First-principles data

Q: What does DFT (r2SCAN) give for an O3-CrKS2(11-20) slab (7.2 Å film)?
A: The surface energy is 0.64 J/m2.